DFT results

We ran r2SCAN on H_i near the Si3N4/Al0.25Ga0.75N interface, both polar faces of Al0.25Ga0.75N (Al0.25Ga0.75N side of interface 2, 2.0 Å in, N face (000-1) against Si3N4, bonds to 1 N when q = +1, to 3 Al when q = -1) (remark: one site in one model; shallow levels aren't counted) and found that its stable charge state at the VBM of Al0.25Ga0.75N is 1 e and its q (E_F at Al0.25Ga0.75N CBM) is -1 e.

We ran r2SCAN on O_i near the SiO2/Al0.25Ga0.75N interface, both polar faces of Al0.25Ga0.75N (0.4 Å into the amorphous SiO2 from interface 2, the N face, (000-1), of Al0.25Ga0.75N against SiO2, bonded to 1 N + 1 Si at charge +1, bonded to 1 Al + 1 Ga + 1 Si at charge -2) (remark: one site in one model; shallow levels aren't counted; includes a wider rearrangement of the stack) and found that its stable charge state at the VBM of Al0.25Ga0.75N is 1 e and its q (E_F at Al0.25Ga0.75N CBM) is -2 e.